Computed values

r2SCAN predicts that the (01-12) surface of LaFe6Pt2TlSb24 [R-3] (no spin) (remark: may be polar) has a surface energy of 0.98 J/m².

r2SCAN gives the (421) facet of Hg3Be4Te7 [C2, monoclinic] a surface energy of 0.27 J/m².

r2SCAN gives the (10-11) surface of Au5Sn [R32] a surface energy of 0.71 J/m².

r²SCAN+rVV10 gives the (012) facet of Re2SeS3 [P-1, triclinic] a surface energy of 0.74 J/m².

r2SCAN predicts that the (101) surface of Cu2HgSiS4 [I-42m] has a surface energy of 0.46 J/m².

r2SCAN predicts that the (041) facet of ReMn2B [Cmcm, orthorhombic] has a surface energy of 2.58 J/m².

r2SCAN predicts that the (221) facet of VW3 [Pm-3n, cubic] has a surface energy of 3.57 J/m².

r2SCAN predicts that the (211) facet of ScTi(BO3)2 [P-1, triclinic] has a surface energy of 0.95 J/m².

r2SCAN predicts that the (011) facet of TiTaO3N [P212121, orthorhombic] has a surface energy of 1.43 J/m².

r2SCAN predicts that the (001) facet of SrMg2N2 [Pnma, orthorhombic] has a surface energy of 0.86 J/m².

r2SCAN gives the (010) facet of TaMo [Imma, orthorhombic] a surface energy of 2.99 J/m².

PBEsol gives the (100) facet of TiSnF6 [C2, monoclinic] a surface energy of 0.15 J/m².

r2SCAN gives the (100) surface of Os2TiAl [Fm-3m] a surface energy of 3.03 J/m².

r2SCAN gives the (011) facet of dimolybdenum phosphide [P21/m, monoclinic] a surface energy of 2.10 J/m².

PBEsol predicts that the (310) facet of A15 Mo3Ir has a surface energy of 3.21 J/m².

r2SCAN gives the (110) surface of VW7 [Im-3m] a surface energy of 3.49 J/m².

r²SCAN+rVV10 predicts that the (11-2) facet of NaAgSe2 [C2/m, monoclinic] (remark: perhaps lowered by a distortion) has a surface energy of 0.39 J/m².

r2SCAN predicts that the (001) surface of Cs4BiSb3 [P21] has a surface energy of 0.16 J/m².

r2SCAN gives the (110) facet of chalcopyrite zinc silicon nitride a surface energy of 2.32 J/m².

r2SCAN predicts that the (310) surface of BiSn4PTe4 [I4/m] has a surface energy of 0.24 J/m².

r2SCAN gives the (101) facet of LuBi3O6 [P21/c, monoclinic] a surface energy of 0.39 J/m².

r2SCAN gives the (001) surface of MoNiB2 [Pnma] (no spin) a surface energy of 2.53 J/m².

r²SCAN+U gives the (0001) facet of NiSn(BO3)2 [R-3, rhombohedral] a surface energy of 1.16 J/m².

r2SCAN predicts that the (110) facet of Hf2CN [P4/mmm, tetragonal] has a surface energy of 1.69 J/m².